Simulation summary

formula	system	functional	remark	highest optical phonon frequency at Γ [cm-1]
stannite-type Cu<sub>2</sub>CdSnS<sub>4</sub>	at 3 GPa	PET-MAD-S 1.6 (machine-learned potential)	without LO-TO splitting	351